DFT results

cubic Rb₂SBr₆ in Fm3̄m, start: PBE by G0W0 from PBE → minimum direct band gap from G0W0 on top of PBE 2.86 eV, PBE-based G0W0 lowest direct band gap minus fundamental band gap 0.31 eV